Simulation summary

Task: estimate the rev-vdW-DF2 result for γ-CuBr.
Answer: closest Br-Cu contact 2.460 Å